compound	space group	case	theory	remark	electron band mass [m_0]
GeSe	R-3m, No. 166	nanosheet, 1 layer	r2SCAN+rVV10	-	0.31
HgGe2S2	R-3m, No. 166	-	optB88-vdW	-	0.30
In2Ca2LiNaF12	P3, No. 143	-	TM	-	0.55
Al3InAs3Sb	Cm, No. 8	-	mBEEF	-	0.11
orthorhombic GaAgSe2	-	-	HSE06	-	0.12
barium chromium oxide (BaCrO4)	I41/amd, No. 141	-	AM05	-	1.48
Au2SeCl2	P-1, No. 2	-	r²SCAN	doubtful: the gap is so narrow that the bands may be inverted	0.60
ZnReF6	R-3	-	HISS	-	2.83